[PBE+D3(BJ)] InBi₂SbTe₆ (space group Cm), sheet, 1 layer: mean NN distance = 3.004 Å, z_max − z_min of the atomic positions = 7.471 Å, unit-cell parameter a = 4.305 Å, length of lattice vector b = 7.428 Å
[PBE+D3(BJ)] InSbSTe₂ (space group R3m), sheet, 2 layers: mean NN distance = 2.849 Å, z_max − z_min of the atomic positions = 16.21 Å, mean spacing of neighbouring layers = 9.419 Å
[GGA-PBE] Nb₂TaC₃ (space group Immm), (001)-oriented surface, 14.3 Å film: mean NN distance = 2.187 Å, height difference between the highest and lowest nuclei in the film = 12.65 Å, smallest interatomic separation = 2.090 Å
[GGA-PBEsol] Hf₂CO (space group R3̄m), (101̄0)-oriented surface, 5.6 Å film: mean NN distance = 2.099 Å, height difference between the highest and lowest nuclei in the film = 4.539 Å, smallest interatomic separation = 2.060 Å
[GGA-PBE] Al₃Ga₂InSb₆ (space group P31m), (101̄0)-oriented surface, 20.0 Å film: mean NN distance = 2.695 Å, height difference between the highest and lowest nuclei in the film = 18.57 Å, smallest interatomic separation = 2.638 Å
[GGA-PBEsol] NiCo₂Fe₃ (space group Cmmm), (100)-oriented surface, 3.8 Å film: mean NN distance = 2.383 Å, height difference between the highest and lowest nuclei in the film = 2.022 Å, smallest interatomic separation = 2.375 Å
[PBE+D3(BJ)] 6H-cadmium diiodide (space group P3m1), sheet, 2 layers: mean NN distance = 2.999 Å, z_max − z_min of the atomic positions = 10.33 Å, mean spacing of neighbouring layers = 6.861 Å
[GGA-PBEsol] LiAsSe2 (space group C2/m), (110) surface, 21.6 Å film (remark: doubtful: the cells may differ in a second way, such as a distortion that only some of them made, so their differences needn't come from the stated change): mean NN distance = 2.451 Å, smallest interatomic separation = 2.326 Å
[GGA-PBE] O3-NaCoO2 (space group R-3m), (11-20) surface, 7.3 Å film: mean NN distance = 1.996 Å, height difference between the highest and lowest nuclei in the film = 6.522 Å, smallest interatomic separation = 1.842 Å
[GGA-PBE] PbCdPt (space group P4/nmm), (100)-oriented surface, 9.5 Å film: mean NN distance = 2.769 Å, height difference between the highest and lowest nuclei in the film = 7.782 Å, smallest interatomic separation = 2.680 Å
[PBE+D3(BJ)] 4H-niobium(IV) selenide (space group P6̄m2), sheet, 1 layer: mean NN distance = 2.599 Å, z_max − z_min of the atomic positions = 3.367 Å, unit-cell parameter a = 3.429 Å
[GGA-PBEsol] Pt₃V (space group Pm3̄m), (111)-oriented surface, 8.9 Å film: mean NN distance = 2.610 Å, height difference between the highest and lowest nuclei in the film = 6.703 Å, smallest interatomic separation = 2.563 Å
[GGA-PBEsol] Sn₂ScSrSi₂ (space group Amm2), (010)-oriented surface, 8.5 Å film: mean NN distance = 2.831 Å, height difference between the highest and lowest nuclei in the film = 6.928 Å, smallest interatomic separation = 2.733 Å
[LDA] rubidium graphite (space group P6/mmm), (101̄0)-oriented surface, 4.3 Å film: mean NN distance = 1.455 Å, height difference between the highest and lowest nuclei in the film = 3.415 Å, smallest interatomic separation = 1.233 Å
[PBE+D3(BJ)] BiSbI₆ (space group R3), sheet, 1 layer: mean NN distance = 3.045 Å, z_max − z_min of the atomic positions = 3.610 Å, unit-cell parameter a = 7.474 Å
[GGA-PBEsol] technetium(IV) oxide (space group P2₁/c), (010)-oriented surface, 9.5 Å film: mean NN distance = 1.915 Å, height difference between the highest and lowest nuclei in the film = 9.286 Å, smallest interatomic separation = 1.841 Å
[LDA] AgCoSb₂ (space group P3̄m1), (101̄0)-oriented surface, 7.0 Å film: mean NN distance = 2.528 Å, height difference between the highest and lowest nuclei in the film = 5.589 Å, smallest interatomic separation = 2.483 Å
[GGA-PBE] zinc-blende CdSe (space group F-43m), (110) surface, 13.1 Å film: mean NN distance = 2.635 Å, height difference between the highest and lowest nuclei in the film = 11.32 Å, smallest interatomic separation = 2.610 Å
[r²SCAN] BiMgK (space group P4/nmm), (100)-oriented surface, 7.3 Å film: mean NN distance = 3.126 Å, height difference between the highest and lowest nuclei in the film = 5.194 Å, smallest interatomic separation = 2.812 Å
[GGA-PBE] MgAgAs-type PtTiGe, (110)-oriented surface, 4.2 Å film: mean NN distance = 2.482 Å, height difference between the highest and lowest nuclei in the film = 2.318 Å, smallest interatomic separation = 2.418 Å
[GGA-PBEsol] η-Ta₂N₃, (100)-oriented surface, 8.2 Å film: mean NN distance = 2.018 Å, height difference between the highest and lowest nuclei in the film = 7.970 Å, smallest interatomic separation = 1.922 Å
[GGA-PBE] AlB₂P₃ (space group P3m1), (112̄0)-oriented surface, 3.4 Å film: mean NN distance = 1.940 Å, height difference between the highest and lowest nuclei in the film = 2.651 Å, smallest interatomic separation = 1.854 Å
[GGA-PBEsol] TaNbN2 (space group Imm2), (100) surface, 5.9 Å film: mean NN distance = 2.097 Å, height difference between the highest and lowest nuclei in the film = 4.237 Å, smallest interatomic separation = 2.031 Å
[GGA-PBE] awaruite (FeNi₃), (111)-oriented surface, 4.1 Å film: mean NN distance = 2.421 Å, height difference between the highest and lowest nuclei in the film = 1.983 Å, smallest interatomic separation = 2.421 Å
[LDA] MnP-type PtGe (space group Pnma), (100) surface, 5.7 Å film: mean NN distance = 2.447 Å, height difference between the highest and lowest nuclei in the film = 4.740 Å, smallest interatomic separation = 2.444 Å
[LDA] Cu (space group Fm-3m), (311) surface, 4.3 Å film: mean NN distance = 2.387 Å, height difference between the highest and lowest nuclei in the film = 2.890 Å, smallest interatomic separation = 2.387 Å
[GGA-PBEsol] magnesium ditantalate (space group P4₂/mnm), (001)-oriented surface, 4.6 Å film: mean NN distance = 1.873 Å, height difference between the highest and lowest nuclei in the film = 4.078 Å, smallest interatomic separation = 1.821 Å
[GGA-PBEsol] C54 titanium disilicide (space group Fddd), (001)-oriented surface, 6.4 Å film: mean NN distance = 2.529 Å, height difference between the highest and lowest nuclei in the film = 4.301 Å, smallest interatomic separation = 2.511 Å
[GGA-PBEsol] AgCo₃ (space group Pmmn), (100)-oriented surface, 4.1 Å film: mean NN distance = 2.395 Å, height difference between the highest and lowest nuclei in the film = 2.791 Å, smallest interatomic separation = 2.316 Å
[GGA-PBE] GaInAsSb (space group P3m1), (112̄0)-oriented surface, 6.6 Å film: mean NN distance = 2.600 Å, height difference between the highest and lowest nuclei in the film = 5.198 Å, smallest interatomic separation = 2.482 Å
[r²SCAN] fluorite-type SrCl2 (space group Fm-3m), (110) surface, 7.3 Å film: mean NN distance = 2.958 Å, height difference between the highest and lowest nuclei in the film = 5.027 Å, smallest interatomic separation = 2.893 Å
[GGA-PBE] NiAs-type SnIr (space group P6₃/mmc), (112̄0)-oriented surface, 8.1 Å film: mean NN distance = 2.650 Å, height difference between the highest and lowest nuclei in the film = 6.070 Å, smallest interatomic separation = 2.634 Å